DFT results

a free-standing (111) film of 6 cation layers cut from polar orthorhombic (Pca21) Hf0.5Zr0.5O2, polar axis c, Hf and Zr in alternate planes, 1×2 cell, with 2 × (OH⁻ added on the positive face and H⁺ added on the negative face), doped with 1 Si for Hf per 91 Å² cell, dopants in the middle layers; r²SCAN on r²SCAN+rVV10 geometries (remark: not checked against measurements); Si dopant formation energy with α-cristobalite as the source and m-HfO₂ as the sink 2.358 eV per Si
substrate-free GeO₂ film (tetragonal rutile, P42/mnm) with (110) orientation and 6 layers of cations, 2×1 cell, bare, 1 Si_Ge per 36 Å² cell, dopants in the middle layers; LDA on r²SCAN+rVV10 geometries (remark: not checked against measurements); solution energy (taking up α-cristobalite and giving off rutile GeO2) 0.260 eV per Si; doping-induced change in vacuum-level offset (absolute value) 0.05 eV
freestanding Ga₂O₃ membrane with (100) faces and 6 cation layers, taken from the β polymorph (C2/m), indexed on a 12.2 × 3.0 × 5.8 Å cell, 2×1 cell, bare, doped with 1 Si for Ga and 1 N for O per 35 Å² cell, dopants in the middle layers; r²SCAN+rVV10 (remark: not checked against measurements); solution energy (taking up α-cristobalite and NH3 and giving off β-Ga2O3 and H2O) 2.137 eV per Si; doping-induced change in vacuum-level offset (absolute value) 0.70 eV
slab model of the orthorhombic Pca21 HfO₂ (010) surface (free-standing, 6 cation layers), P ∥ c, bare 2×1 surface cell (53 Å²), 1 Si_Hf in the middle of the film; LDA on r²SCAN+rVV10 geometries (remark: not checked against measurements); Si dopant formation energy with α-cristobalite as the source and m-HfO₂ as the sink 0.899 eV per Si